Computed values

Na2LaLuO4 (I-4m2) by MACE-MPA-0 (machine-learned potential) -> ΔEf -2.9 eV atom⁻¹
Ti2NO (R-3m, rhombohedral) by SevenNet-l3i5 (machine-learned potential) -> ΔEf -2.1 eV atom⁻¹
CoAg (R-3m, rhombohedral) by WC (remark: doubtful: it includes the strain energy of another functional's geometry) -> ΔEf 0.5 eV atom⁻¹
TiNbC2 (R-3m, rhombohedral) by DFT (PBEsol) -> ΔEf -0.8 eV atom⁻¹